VTiTaC3 [Imm2] by MS2 -> mean density of states in a window of roughly ±0.2 eV centred on E_F 0.372 states/eV per atom
La2SmO4Cl [P4/mmm] by HSE06 -> mean density of states in a window of roughly ±0.2 eV centred on E_F 0.344 states/eV per atom, DOS spin polarization near E_F 100 %, largest local magnetic moment (spin contribution) 4.987 μB
ordered Zn0.5Cd0.5As4 [P-1] by SCAN+rVV10 -> mean density of states in a window of roughly ±0.2 eV centred on E_F 0.059 states/eV per atom
AlNb4 [Fmmm] by LDA (VWN) -> mean density of states in a window of roughly ±0.2 eV centred on E_F 0.984 states/eV per atom
Ti2CSn [P6_3/mmc], on the lattice of Ti2CGe by LDA -> mean density of states in a window of roughly ±0.2 eV centred on E_F 0.401 states/eV per atom
WV6Si [Pm-3] by r²SCAN+rVV10 -> mean density of states in a window of roughly ±0.2 eV centred on E_F 0.738 states/eV per atom
rock-salt GaTe by r2SCAN -> mean density of states in a window of roughly ±0.2 eV centred on E_F 0.384 states/eV per atom, mean carrier speed at the Fermi energy 11.69 10⁵ m/s
ZnAu3La4 [Pmm2] by vdW-DF2 -> mean density of states in a window of roughly ±0.2 eV centred on E_F 1.030 states/eV per atom
Sc2NiGa2 [Amm2] by AM05 -> mean density of states in a window of roughly ±0.2 eV centred on E_F 0.671 states/eV per atom
InCo7 [Fm-3m] by rSCAN (remark: doubtful) -> mean density of states in a window of roughly ±0.2 eV centred on E_F 0.838 states/eV per atom
La2Cr2CSi2 [I4/mmm], at 2 GPa by PBEsol -> mean density of states in a window of roughly ±0.2 eV centred on E_F 0.887 states/eV per atom
Al2NiIr2MnHf2 [P-4m2], on the lattice of Ti2MnIr2NiAl2 by r2SCAN -> mean density of states in a window of roughly ±0.2 eV centred on E_F 0.407 states/eV per atom, Voigt–Reuss–Hill shear modulus 111.5 GPa, modulus of elasticity (Hill average) 298.4 GPa, elastic tensor component C11 475.7 GPa, elastic tensor component C12 190.0 GPa, elastic tensor component C13 256.0 GPa